Computed values

[DFT-PBEsol] monoclinic zirconium(IV) oxide (P2_1/c, No. 14), at a pressure of 5 GPa: lowest ω_opt(Γ) (< 0 if imaginary) = 152.7 cm⁻¹, lattice thermal conductivity (κxx + κyy + κzz)/3 at 300 K = 13.49 W/m·K, orientation-averaged phonon thermal conductivity at 300 K for isotopically pure material = 13.65 W/m·K [observed: ZrO2 (monoclinic, P21/c): thermal conductivity 7.1 W/(m K) (ceramic, 298 K, undoped)]
[DFT-r2SCAN] AgInCl4 (I-4), at 1.5 GPa: lowest ω_opt(Γ) (< 0 if imaginary) = 31.33 cm⁻¹, ⟨ε∞⟩ = 3.173, long-wavelength refractive index n∞ averaged over polarisation directions = 1.781
[DFT-r2SCAN] HfNb3C2P2 (P3m1, No. 156): lowest ω_opt(Γ) (< 0 if imaginary) = 111.3 cm⁻¹
[DFT-r2SCAN] FePdPt2 (P4/mmm, No. 123), +0.75% [110] uniaxial strain: lowest ω_opt(Γ) (< 0 if imaginary) = 104.5 cm⁻¹
[PET-OMAD-S+D3(BJ) (machine-learned potential)] Cu2InAlSeS3 (P1, No. 1): lowest ω_opt(Γ) (< 0 if imaginary) = 59.23 cm⁻¹
[DFT-HSE06] YPt2Cu (P4/mmm): lowest ω_opt(Γ) (< 0 if imaginary) = 102.2 cm⁻¹
[DFT-r2SCAN] Cd4Pb2Se3STe2 (C2): lowest ω_opt(Γ) (< 0 if imaginary) = 16.60 cm⁻¹
[DFT-PBEsol] BeAg2SnTe4 (I-42m, No. 121): lowest ω_opt(Γ) (< 0 if imaginary) = 37.24 cm⁻¹
[DFT-PBEsol] Nb2RuCo (P4/mmm, No. 123): lowest ω_opt(Γ) (< 0 if imaginary) = 112.4 cm⁻¹
[SOGGA11] Au2Al2SSe3 (C2, No. 5) (remark: doubtful: it relaxed to a cell whose proportions differ from the given one's by over 8%): lowest ω_opt(Γ) (< 0 if imaginary) = 49.16 cm⁻¹, ⟨ε∞⟩ = 5.149, long-wavelength refractive index n∞ averaged over polarisation directions = 2.269
[DFT-PBEsol] Na3Li2I5 (Imm2, No. 44): lowest ω_opt(Γ) (< 0 if imaginary) = 21.83 cm⁻¹, ⟨ε∞⟩ = 3.393, long-wavelength refractive index n∞ averaged over polarisation directions = 1.842
[DFT-r2SCAN] NaLa2C3O9F (P-6m2, No. 187): lowest ω_opt(Γ) (< 0 if imaginary) = 65.18 cm⁻¹, ⟨ε∞⟩ = 2.978, long-wavelength refractive index n∞ averaged over polarisation directions = 1.726, linear birefringence (e-ray index minus o-ray index) = -0.183